Computed values

Task: estimate the AFQMC result for SiO<sub>2</sub> (space group P-3m1).
Answer: energy of cohesion 6.157 eV atom⁻¹
Measurements on SiO2 (phase not stated) find a cohesive energy of 6.43 eV per atom (heats of formation).

Task: estimate the r2SCAN+D3(BJ) result for WMoSSe<sub>3</sub> (space group Pm) (-0.8% uniaxial strain along [010]).
Answer: d<sub>max</sub> from Mo to its first coordination shell 2.540 Å and mean lateral strain ε<sub>lat</sub> 0.169 %

Q: What does SevenNet-0+D3(BJ) (machine-learned potential) give for Hg<sub>3</sub>Ga<sub>2</sub>O<sub>6</sub> (space group R-3c)?
A: The single-crystal elastic constant C11 is 42.56 GPa, the single-crystal elastic constant C12 is 31.89 GPa, the single-crystal elastic constant C13 is 20.20 GPa, the single-crystal elastic constant C33 is 26.83 GPa and the single-crystal elastic constant C44 is 1.08 GPa.

Task: estimate the CAM-B3LYP result for KLiTlSb (space group R3m).
Answer: V/N 33.0 Å^3/atom

Q: What does GGA-PBEsol give for Y<sub>6</sub>IrO<sub>12</sub> (space group R-3) (+4.5% uniaxial strain along [0001])?
A: The net magnetic moment μ is 0.16 μB/atom.

Task: estimate the r²SCAN result for Sr<sub>4</sub>PBr<sub>5</sub> (space group C2/m).
Answer: formation energy per atom -2.28 eV atom⁻¹

Task: estimate the optB88-vdW result for SrTiH4 (space group R-3m).
Answer: DOS within ~0.2 eV of E<sub>F</sub> 0.385 states/eV per atom

Task: estimate the r2SCAN+D3(BJ) result for RbNa<sub>2</sub>P (space group Pmmn) (remark: doubtful: it includes the strain energy of another functional's geometry).
Answer: formation energy per atom -0.42 eV atom⁻¹

Q: What does optPBE-vdW give for Ta2NbW8 (space group C2/m) (at 6 GPa)?
A: The DOS within ~0.4 eV of E<sub>F</sub> is 0.433 states/eV per atom.

Q: What does PET-OMat-S (machine-learned potential) give for LiRhSe<sub>2</sub> (space group P-3m1) (at 4 GPa)?
A: The shear modulus (VRH average) is 39.03 GPa, the VRH Young's modulus is 101.0 GPa, the single-crystal elastic constant C11 is 168.7 GPa, the single-crystal elastic constant C12 is 74.22 GPa, the single-crystal elastic constant C13 is 56.79 GPa and the single-crystal elastic constant C33 is 82.19 GPa.

Task: estimate the GGA-PBEsol result for Ca<sub>2</sub>In (space group Pnma) (+2% biaxial strain in the (001) plane, other dimensions held).
Answer: DOS within ~0.4 eV of E<sub>F</sub> 0.806 states/eV per atom, strain energy E<sub>s</sub> 4.365 meV per atom and mean in-plane stress (negative in compression) 1.335 GPa

Task: estimate the r²SCAN result for Mn<sub>2</sub>CoNi<sub>9</sub> (space group P4/mmm).
Answer: formation energy per atom -0.14 eV atom⁻¹

Task: estimate the SCAN result for ScLuO<sub>3</sub> (space group R-3c).
Answer: conduction-band effective mass 0.68 mₑ

Q: What does r2SCAN+rVV10 give for C<sub>4</sub>H<sub>12</sub>Br<sub>4</sub>FeAs (space group F-43m)?
A: The calculated electronic band gap is 1.86 eV.

Task: estimate the PET-OMat-S (machine-learned potential) result for Fe<sub>5</sub>SbAs<sub>3</sub> (space group Imm2) (+4.5% shear strain between [001] and [100]).
Answer: strain energy E<sub>s</sub> 6.040 meV per atom and shear stress τ 2.989 GPa

Q: What does PBEsol+DMFT give for Ti<sub>2</sub>P (space group Pnma)?
A: The calculated electronic band gap is 0.00 eV.